First-principles data

Compound; Symmetry; Case; Method; Remark; Result
Ni2Al3; P-3m1, no. 164; bound F–vacancy pair, with the vacancy on the Ni site,, F adjacent to 2 Al; r²SCAN; -; "closest F-Al contact 1.77 angstrom; off-centre distance of fluorine from the closest ideal nickel site (vacated) 1.09 angstrom"
(0001) face of AlN with three quarters of its outermost aluminum atoms bound to OH and the remainder to H2O; -; intact adsorbed SiCl4, coverage = 1.00/nm2; r²SCAN on r²SCAN+rVV10 geometries; "the slab has an unscreened polarization field; the surface is metastable, as it has a lower form; partly dissociated, with a bond stretched by over 18%; a bond of the surface opens"; adsorbate-induced VL shift vs. the surface before adsorption 1.10 eV
hexagonal BN; -; O-on-N substitution (O_{N}), net magnetization 0 μB (q = +1), 1 μB (q = 0); HSE; "the carrier changes its orbital on the way; such barriers missed their lab check, and real ones can be far lower"; classical hole capture barrier at charge 0 from the configuration coordinate diagram 2.12 eV
reaction Pt(CH3)2(CO)2(g) + 2 (CH3)2NNH2(g) → Pt(s) + 2 CH3NCH2(g) + 2 HCN(g) + 2 CO(g) + 5 H2(g); -; -; r²SCAN+rVV10//rev-vdW-DF2; this method missed its lab check, putting depositions too far uphill; "ΔE_elec of reaction 5.79 eV; free energy of reaction, ΔGr, at 200 °C and a partial pressure of 1 bar for each gas -0.67 eV; free energy of reaction, ΔGr, at 300 °C and a partial pressure of 1 bar for each gas -1.74 eV; free energy of reaction, ΔGr, at 400 °C and a partial pressure of 1 bar for each gas -2.81 eV"
HfSiO4; I41/amd; Si on Hf's site next to Ti on Hf's site, in its lowest form at each charge; HSE; not checked against measurements; "acceptor ionization energy (0/−1) 3.62 eV; pressure coefficient of ε(0/-1) − EV 33 meV/GPa; pressure coefficient of the depth of the (0/-1) charge transition level below the conduction band edge -9 meV/GPa"
surface reaction SiH3CH3* → CH3* + SiH3* over Si-terminated tetragonal MoSi2(112) pre-covered by 5.6 I atoms per square nanometre; -; simulation cell of 1.24 nm² in the surface plane; harmonic transition-state theory on RPBE//rev-vdW-DF2; "the surface itself rearranges; the barrier may be far too high, as the path may not begin at the reactant's lowest pose; the layer rearranges into a higher form than its reference, and a lower one may exist; the search may have missed a lower arrangement of the layer"; log10(k_rev/s⁻¹) at 300 °C, per site at unit coverages -2.0
a-Ta2O5 surface, OH coverage 4.7 nm⁻²; -; "reaction O-H* + O-Ta(NtBu)(NEt2)2* → (O)2Ta(NtBu)(NEt2)* + HNEt2 (later ligand exchange; following O-H* + Ta(NtBu)(NEt2)3 → O-Ta(NtBu)(NEt2)2* + HNEt2; the grafted Ta is bonded to one O of the surface), 1.27 nm² slab cell"; transition-state theory on ωB97M-V//r²SCAN+rVV10; "r2SCAN+rVV10 missed its lab check on barriers; may be largely strain; one patch of a glass that a learned potential made; other bonds change too; the starting surface has a lower form"; "decadic logarithm of the kinetic constant for passing over the barrier, k in s⁻¹, at 100 °C 4.6; decadic logarithm of the kinetic constant for passing over the barrier, k in s⁻¹, at 200 °C 6.3; decadic logarithm of the kinetic constant for passing over the barrier, k in s⁻¹, at 300 °C 7.4; decadic logarithm of the kinetic constant for passing over the barrier, k in s⁻¹, at 400 °C 8.2"
Ru; P63/mmc, no. 194; tantalum atoms randomly occupying ruthenium lattice sites, 3.1 defects per 100 lattice sites; GGA-PBEsol; -; electronic density of states at the Fermi energy, N(EF) 0.81 states/(eV atom)